Simulation summary

- PdNiInBi (P4mm, #99): rMS-RPBEl mean density of states in a window of roughly ±0.2 eV centred on E_F 0.426 states/eV per atom, average Fermi velocity 5.621 10⁵ m/s
- ordered MoSSe0.5Te0.5, sheet, both in-plane lattice constants changed by +2.4%: MGGAC hole effective mass m_h* harmonically averaged over directions 2.349 mₑ
- strontium zinc oxide (R-3m, #166), +1% (10-10) biaxial strain: PBEsol electron band mass 0.50 mₑ
- La2Pt8P (Amm2, #38): rMS-RPBEl mean density of states in a window of roughly ±0.4 eV centred on E_F 0.448 states/eV per atom